Calculated properties

The reaction Zr* + 4 F* + 4 SiCl4(g) → ZrCl4(g) + 4 SiFCl3(g) at the added Zr atom (originally bonded to 6 F) on β-ZrF4(100) plus one ZrF4 formula unit (1.54 nm² surface cell) was studied in RPBE//r2SCAN+rVV10 (remark: r2SCAN+rVV10 missed its lab check on which materials etch), where its energy change of the overall reaction per etched atom equals -1.09 eV.
The etch reaction LaF3(s) + 3 HCl(g) → LaCl3(g) + 3 HF(g) of LaF3 bulk in P-3c1 was studied in rev-vdW-DF2//r2SCAN+rVV10 (remark: only r2SCAN+rVV10 has a lab check's verdict), where its energy change of the overall reaction per etched atom equals 4.27 eV.